formula  space group  system  method  result
Ag3PoF  Pm-3m  -  PBEsol+SOC  density of states within about 0.4 eV of the Fermi level 0.232 states/eV per atom
Ag2MnInO4  C2/m  -  N12  density of states within about 0.4 eV of the Fermi level 0.157 states/eV per atom; largest spin moment on one atom 3.371 μB
TiNi2Pt2  C2/m  -  GGA-PBEsol  density of states within about 0.4 eV of the Fermi level 1.212 states/eV per atom; shear modulus (Hill average) 81.22 GPa; Young's modulus (Hill average) 218.8 GPa; highest zone-centre vibration of the computed cell 238.4 cm⁻¹; energy of mixing from TiNi4 and TiPt4 in the I4/m structure -60.85 meV/atom; Poisson's ratio (Hill average) 0.347
TiNbC  I41md  at the lattice parameters of TiVC  HSE  density of states within about 0.4 eV of the Fermi level 0.434 states/eV per atom